[r²SCAN+rVV10] wurtzite AlN alloyed with Zn and Zr at 8.33% and 8.33% of the cation sites, respectively, (0001) film, -1% biaxial strain, one Al40Zn4Zr4N48 SQS, lowest-barrier unconstrained switching path found, 48 f.u. (remark: not checked against measurements): barrier height for polarization switching = 87.3 meV per formula unit
[B3LYP-D4/C-PCM] the intermediate in the aqueous oxidation of the Si-Si bond of SiH(OSiH3)2-SiH3 (a cluster model of silicon's native oxide) by H2O2 with NH3, 3 further explicit waters, etchant at 1 mol/L, its parts already together, multistep oxidation; at this point: adduct: Si–Si(leaving group) distance = 2.368 Å
[r²SCAN on PBEsol geometries] Rh (space group #225), germanium atoms randomly occupying rhodium lattice sites, 5.8 for every 100 atomic sites of the perfect crystal: density of states at the Fermi level = 1.1 states/(eV atom)
[TASK on r²SCAN+rVV10 geometries] a shorted capacitor of polar (Pca21) Hf0.5Zr0.5O2 (001) between Mo(110) electrodes, 8 cation planes thick, ordered alloy, bcc Mo strained to fit the film, abrupt single-domain model, polarization counted from cubic fluorite, with Sr in place of all the outermost cations and 1 O removed for each outermost cation at its top interface, at the bottom electrode (remark: the same calculation in r2SCAN+rVV10 missed its lab check; includes any change in the interface's bonding): change in electron Schottky barrier height on polarization reversal (P away from minus toward the electrode) = 0.45 eV
[HISS] N on Si's site near the interface of SiO2 on Si0.75Ge0.25(001) strained to Si, 3.8 Å into the Si0.75Ge0.25 from interface 1 (remark: one site in one model; one charge is only metastable; the same calculation in HSE06 missed its lab check): thermodynamic charge-state transition energy (+1/0) from the valence band top of Si0.75Ge0.25 = -0.15 eV
[G0W0@ωB97X-D3(BJ)//ωB97X-D3(BJ)] gaseous GeClBr, name: bromochlorogermylene: E_B of occupied level 1 (numbered from the HOMO, degenerate levels grouped) = 10.2 eV, E_B of occupied level 2 (numbered from the HOMO, degenerate levels grouped) = 10.8 eV, E_B of occupied level 3 (numbered from the HOMO, degenerate levels grouped) = 11.1 eV, E_B of occupied level 4 (numbered from the HOMO, degenerate levels grouped) = 12.4 eV, E_B of occupied level 5 (numbered from the HOMO, degenerate levels grouped) = 13.1 eV, E_B of occupied level 6 (numbered from the HOMO, degenerate levels grouped) = 17.1 eV
[rev-vdW-DF2] bare β-Ga2O3(010), band of the Si-O stretch of O bonded to two Ga and Si (one mode per cell) at the reacting site after the step SiMe3(NMe2) → SiMe3* + NMe2*, 1.4 nm² cell (remark: the product may have lower forms): average length of the bonds undergoing the stretching vibration = 1.714 Å
[LAK on r²SCAN geometries] amorphous indium gallium oxide with an atomic In:Ga ratio of 1:1, O atom (neighbours Ga at 1.84 Å (which has 4 O), In at 2.05 Å (3 O), In at 2.19 Å (5 O); 1.9 Å from the defect) at an O vacancy with one H 3.4 Å away (charge 0; as H on metal; the missing O was bonded to 3 In and 1 Ga; the metals nearest to the vacant site are In at 1.6 Å, Ga at 2.2 Å, In at 2.3 Å, In at 3.3 Å and Ga at 3.6 Å) (remark: a learned potential made the glass; this form is never the stable one in HSE06): s-orbital spin population in the atom's PAW sphere = 0.004 electrons, spin-up minus spin-down p occupancy of the atom's PAW sphere = 0.075 electrons
[r²SCAN] ceria (CeO2), bismuth atom occupying a cerium lattice site: Bader charge on Bi for defect charge state q = +1 = 2.54 e, Bader charge on Bi for defect charge state q = -1 = 2.06 e
[r²SCAN with HSE06 band edges] YAG (Y3Al5O12), chlorine interstitial (remark: a lower state may be missing; a charge may not be stable; the host's gap may be too narrow; the guest may have taken a host atom's site): E(+2/+1) - E_VBM = 1.13 eV, E_CBM - E(+2/+1) = 5.12 eV
[r²SCAN+rVV10//rev-vdW-DF2] the reaction H2O* + Cl* → HCl* + OH* on Ir(111) precovered with 7.8 Cl per nm², 1.03 nm² cell (remark: not checked against measurements; the layer rearranges into a higher form than its reference, and a lower one may exist; the search may have missed a lower arrangement of the layer): reaction energy relative to isolated adsorbed species, without coadsorbate interactions = 1.34 eV
[HSE06 on r²SCAN geometries] amorphous gallium zinc oxide with an atomic Ga:Zn ratio of 1:5, O atom (bonded to 4 Zn; 2.94 Å from the defect) at interstitial H (charge -1; as H on metal; nearest metals Zn at 1.6 Å, Zn at 1.7 Å, Zn at 2.4 Å, Zn at 2.4 Å and Zn at 3.0 Å) (remark: such values missed their lab check; a learned potential made the glass; usually not the lowest form at this charge): ¹⁷O NMR quadrupolar coupling parameter C_Q = -3.37 MHz
[r²SCAN on HSE06 geometries] diamond cubic Si (space group #227), substitutional bismuth adjacent to a lattice vacancy, charge +1, spin 1, about Cs symmetry, nucleus: Si with 3 Si at 2.34 to 2.37 Å and 1 Bi at 2.77 Å, 4.52 Å from the atom with the most spin (remark: the ground state is unsure; rough, as it's sensitive to the k-mesh; the isotropic part lacks core polarization): isotropic part of the ²⁹Si hyperfine tensor = -5.53 MHz, ²⁹Si anisotropic HFCC A_aniso (A∥ = A_iso + 2A_aniso) = -1.82 MHz
[r²SCAN] low-density a-InGaZnO4 model with ρ = 5.53 g·cm⁻³, Zn atom (bonded to 5 O; 2.41 Å from the defect) at interstitial H (charge +1; as a hydroxyl; nearest metals Zn at 2.4 Å, Ga at 2.7 Å, Zn at 2.8 Å, Ga at 2.8 Å and Zn at 2.9 Å) (remark: not checked against measurements; a learned potential made the glass; without the cell's charged background, about 0.2 eV higher per unit of positive charge; with the core hole its sign may differ): initial-state zinc 1s core-electron binding energy minus its mean value in the film without defects = -0.02 eV, initial-state Zn 1s core-level binding energy shift relative to the same atom in the defect-free structure = 0.27 eV
[HSE06] 4H-SiC, phosphorus atom occupying a carbon lattice site adjacent to a carbon self-interstitial, C site with quasi-cubic stacking, spin magnetic moments of 0 μB in the +3 charge state and 1 μB in the +2 charge state, with the +3 state in a metastable atomic configuration (remark: it has rearranged away from the named sites; the pair isn't bound at some charges; the carrier changes its orbital on the way; one vibration describes it poorly; from an extrapolated curve; such barriers missed their lab check, and real ones can be far lower): classical barrier for electron capture at charge state +3 (configuration-coordinate diagram) = 2.01 eV
[r²SCAN+rVV10] polar Pca2_1 Hf0.5Zr0.5O2(111) slab between the (0001) faces of two ruthenium electrodes shorted together, 6 cation planes thick, ordered alloy, hcp Ru strained to fit the film, single domain, polarization counted from cubic fluorite, with Ga in place of all the outermost cations and 1/2 O removed for each outermost cation at its top interface, polarized away from the top interface (remark: not checked against measurements): top-interface CBO shift from the stoichiometric-interface value = 0.40 eV
[harmonic transition-state theory on rev-vdW-DF2] dissociation of adsorbed CH2CHCC into adsorbed CHCHCC and H on the Al/Ru-terminated RuAl(110) surface (remark: this method missed its lab check on barriers): log₁₀ of the forward rate constant k_f (s⁻¹) at 200 °C = 11.9, log₁₀ of the forward rate constant k_f (s⁻¹) at 300 °C = 12.1, log₁₀ of the forward rate constant k_f (s⁻¹) at 400 °C = 12.3, 300 °C reverse rate constant per site at unit coverages, log10(k/s⁻¹) = 8.5
[ωB97M-V//ωB97X-D3(BJ)] gas-phase protolysis Pt(CH3)2(cod) + (CH3)3CNH2 → Pt((CH3)3CNH)(CH3)(cod) + CH4, cod: 1,5-cyclooctadiene (remark: this method missed its lab check on activation energies): ΔH‡ (298 K, singlet path, vs. separated reactants) = 161.2 kJ mol⁻¹
[HSE06 + transition-state theory with r²SCAN prefactors] interstitial H in amorphous In-Ga-Sn oxide (In:Ga:Sn = 4:1:1), mean over samples (remark: a learned potential made the glass; the activation energy is too high, to judge by measurements on In-Ga-Zn oxides): E_a from an Arrhenius fit of the defect diffusivity over 100–400 °C, charge state +1 = 1.35 eV
[DD-r²SCAN] Si2N2O (space group #36), aluminum atom occupying a silicon lattice site adjacent to antisite nitrogen on the oxygen sublattice, ground-state configuration in each charge state (remark: not checked against measurements): Ω_rel at q = 0 = 10.3 Å3
[r²SCAN] amorphous oxide with a metal composition of In:Ga:Zn = 1:4:1, O atom (bonded to 1 Ga and 2 Zn; to 2 Ga and 2 Zn without the defect; 1.75 Å from the defect) at an O vacancy (charge +2; the missing O was bonded to 2 Ga and 2 Zn; nearest metals Ga at 2.0 Å, Zn at 2.4 Å, Ga at 2.8 Å, Zn at 2.9 Å and Zn at 3.3 Å) (remark: such values missed their lab check; a learned potential made the glass): ¹⁷O NMR quadrupolar coupling parameter C_Q = -5.43 MHz, asymmetry parameter of the nuclear quadrupole interaction = 0.79
[ωB97M-V//ωB97X-D3(BJ)] gas-phase dissociation PMe2(NiPr2) → PMe2 + NiPr2 (remark: not checked against measurements): dissociation energy at 0 K = 2.97 eV
[HSE06 on r²SCAN geometries] amorphous indium zinc oxide with an atomic In:Zn ratio of 1:3, Zn atom (bonded to 3 O and 1 H; to 4 O without the defect; 1.68 Å from the defect) at interstitial H (charge -1; as H on metal; nearest metals Zn at 1.6 Å, Zn at 1.7 Å, Zn at 2.7 Å, In at 2.9 Å and Zn at 3.2 Å) (remark: such values missed their lab check; a learned potential made the glass; usually not the lowest form at this charge; includes a lasting rearrangement of the glass): ⁶⁷Zn quadrupole coupling C_Q (eQV_zz/h) = 51.2 MHz
[binary-encounter-Bethe (BEB) theory on G0W0 levels//ωB97X-D3(BJ)] gaseous Ru(MeCp)(dmpd), name: (2,4-dimethylpentadienyl)(methylcyclopentadienyl)ruthenium (remark: not checked against measurements): σ_ion (total, electron impact, 8 eV) = 0.311 Å², σ_ion (total, electron impact, 10 eV) = 2.15 Å², σ_ion (total, electron impact, 12 eV) = 4.49 Å², σ_ion (total, electron impact, 15 eV) = 9.23 Å², σ_ion (total, electron impact, 20 eV) = 18.4 Å², σ_ion (total, electron impact, 30 eV) = 31.0 Å²